{"formula": "W2BC2", "sg": "Imm2", "xc": "vdW-DF2", "remark": "doubtful: it includes the strain energy of another functional's geometry", "excess enthalpy over a mechanical mixture of Imm2 W2B3 and Imm2 W2C3 [meV atom⁻¹]": 165.2}